Computed values

* tetragonal YSi2(001) contact to LiI(100): r2SCAN+rVV10 with HSE06 band edges (remark: this method failed a lab check: a barrier's change between two metals on one substrate) E_c − E_F at the interface 2.89 eV, E_F − E_v at the interface 2.07 eV